DFT results

monoclinic Ge2In2O7, +1% uniaxial strain along [010] by PBEsol+D3(BJ) -> calculated electronic band gap 1.98 eV [lab value: unstrained Ge2In2O7 (C2/m): band gap 4.43 eV]